Computed values

amorphous Si81Sc19 oxynitride with 9% N by HSE06 (remark: a learned potential made the glass) => calculated gap with tail states 5.01 eV
amorphous Si-Sc-Al-Ti-O-N (cation ratio Si:Sc:Al:Ti = 36:28:26:10, N/(N+O) = 0.25) by HSE06 (remark: a learned potential made the glass) => calculated gap with tail states 3.65 eV
amorphous SiScOx (Si:Sc = 79:21) by HSE06 (remark: a learned potential made the glass) => calculated gap with tail states 5.67 eV
amorphous SiO2-TiO2 (molar ratio 95:5) by HSE06 (remark: a learned potential made the glass) => calculated gap with tail states 5.72 eV
amorphous Si-Al-Y-O-N (cation ratio Si:Al:Y = 65:29:6, N/(N+O) = 0.24) by HSE06 (remark: a learned potential made the glass) => calculated gap with tail states 4.79 eV
amorphous Si-Al-O-N (cation ratio Si:Al = 60:40, N/(N+O) = 0.3) by HSE06 (remark: a learned potential made the glass) => calculated gap with tail states 4.66 eV
amorphous Si-Ta-O-N (cation ratio Si:Ta = 69:31, N/(N+O) = 0.12) by HSE06 (remark: a learned potential made the glass) => calculated gap with tail states 4.09 eV
amorphous Si-Mg-O-N (cation ratio Si:Mg = 82:18, N/(N+O) = 0.09) by HSE06 (remark: a learned potential made the glass) => calculated gap with tail states 5.20 eV
amorphous SrAlSiOx (Sr:Al:Si = 50:28:22) by HSE06 (remark: a learned potential made the glass) => calculated gap with tail states 4.84 eV
amorphous Si-Al-Sr-O-N (cation ratio Si:Al:Sr = 57:26:17, N/(N+O) = 0.08) by r²SCAN (remark: a learned potential made the glass) => calculated gap with tail states 4.14 eV
amorphous SiMgOx (Si:Mg = 63.5:36.5) by HSE06 (remark: a learned potential made the glass) => calculated gap with tail states 5.48 eV
amorphous Si-Sr-O-N (cation ratio Si:Sr = 70:30, N/(N+O) = 0.25) by r²SCAN (remark: a learned potential made the glass) => calculated gap with tail states 3.55 eV
amorphous SiTiScOx (Si:Ti:Sc = 86:9:5) by HSE06 (remark: a learned potential made the glass) => calculated gap with tail states 5.02 eV
amorphous AlSiLaOx (Al:Si:La = 50:30:20) by HSE06 (remark: a learned potential made the glass) => calculated gap with tail states 5.53 eV
amorphous SiTaTiOx (Si:Ta:Ti = 63:30:7) by HSE06 (remark: a learned potential made the glass) => calculated gap with tail states 5.39 eV
amorphous Si51Sr49 oxynitride with 17% N by HSE06 (remark: a learned potential made the glass) => calculated gap with tail states 4.18 eV
amorphous Si-Al-Ti-O-N (cation ratio Si:Al:Ti = 68:26:6, N/(N+O) = 0.09) by HSE06 (remark: a learned potential made the glass) => calculated gap with tail states 3.97 eV
amorphous SiLaOx (Si:La = 88:12) by HSE06 (remark: a learned potential made the glass) => calculated gap with tail states 5.87 eV
amorphous SiLaTiOx (Si:La:Ti = 57:36:7) by r²SCAN (remark: a learned potential made the glass) => calculated gap with tail states 3.52 eV
amorphous Mg-Si-Ti-O-N (cation ratio Mg:Si:Ti = 48:44:8, N/(N+O) = 0.17) by HSE06 (remark: a learned potential made the glass) => calculated gap with tail states 3.74 eV
amorphous Si-La-Al-O-N (cation ratio Si:La:Al = 61:23:16, N/(N+O) = 0.3) by r²SCAN (remark: a learned potential made the glass) => calculated gap with tail states 3.17 eV
amorphous Si90Mg10 oxynitride with 6% N by r²SCAN (remark: a learned potential made the glass) => calculated gap with tail states 4.28 eV
amorphous Si-Y-O-N (cation ratio Si:Y = 58:42, N/(N+O) = 0.34) by HSE06 (remark: a learned potential made the glass) => calculated gap with tail states 4.18 eV
amorphous Si51Al31Y18 oxynitride with 37% N by HSE06 (remark: a learned potential made the glass) => calculated gap with tail states 4.51 eV